Simulation summary

Within SevenNet-0 (machine-learned potential), CaMn2As2 (P-3m1) ((0001) biaxial strain, ε = +1%) is found to have an energy relative to the unstrained cell of 0.819 meV/atom and a mean in-plane stress, positive in tension of 0.669 GPa.
Within DFT (PBE), CsYCdSe3 (Cmcm) ((010) biaxial strain, ε = +2%) is found to have an energy relative to the unstrained cell of 4.898 meV/atom and a mean in-plane stress, positive in tension of 1.232 GPa.
Within PBE+D3(BJ), zinc silicon nitride (R3m) ((0001) biaxial strain, ε = +1.6%) is found to have an energy relative to the unstrained cell of 6.317 meV/atom and a mean in-plane stress, positive in tension of 6.052 GPa.
Within PET-OMat-S (machine-learned potential), NiZnSn2 (P-3m1) ((11-20) biaxial strain, ε = -1%) is found to have an energy relative to the unstrained cell of 1.601 meV/atom and a mean in-plane stress, positive in tension of -1.308 GPa.
ordered ZnS0.5Se0.5 (P-4m2) ((001) biaxial strain, ε = +1.5%) was studied in LAK, where its energy relative to the unstrained cell equals 1.915 meV/atom and its mean in-plane stress, positive in tension equals 0.925 GPa.
Within PBE+D3(BJ), Sn3ZnO4 (Pmm2) (+3% biaxial strain in the (001) plane) is found to have an energy relative to the unstrained cell of 13.29 meV/atom and a mean in-plane stress, positive in tension of 4.115 GPa.
Mg7ZnO8 (P2/m) (-3% biaxial strain in the (010) plane) was studied in DFT (PBE), where its energy relative to the unstrained cell equals 20.96 meV/atom and its mean in-plane stress, positive in tension equals -11.83 GPa.
In2Ga2Sb3P (R3m) (+1.5% uniaxial strain along [11-20]) was studied in PET-OMAD-S (machine-learned potential), where its energy relative to the unstrained cell equals 1.261 meV/atom and its uniaxial stress, positive in tension equals 0.931 GPa.